Computed values

At the derived from AMSET without the carriers' screening of phonons (r²SCAN's bands fitted to HSE06's, with spin-orbit coupling), and from the phonons' Boltzmann equation (r²SCAN+rVV10) level, SbSiTe3 [R-3, no. 148] shows a peak dimensionless figure of merit for electron carriers at room temperature with the calculated phonon thermal conductivity κ_ph of 0.062.

At the derived from AMSET without the carriers' screening of phonons (r²SCAN's bands fitted to HSE06's, with spin-orbit coupling), and from the phonons' Boltzmann equation (r²SCAN) level, Cd2Si2BiAs3 [C2, no. 5] shows a peak dimensionless figure of merit for electron carriers at room temperature with the calculated phonon thermal conductivity κ_ph of 0.0645.